Calculations on ThTiAsH [P4/nmm, #129] with GGA-PBEsol yield a magnetic moment of 0.00 μB/atom.
Calculations on CuFeF6 [R-3, #148] with GGA-PBE yield a magnetic moment of 0.38 μB/atom.
With r2SCAN+rVV10, we obtain for Na2CuBe3P3 [P-6m2, #187] a magnetic moment of 0.00 μB/atom.
With r2SCAN+rVV10, we obtain for CsAgHg2I6 [P21, #4] a magnetic moment of 0.00 μB/atom.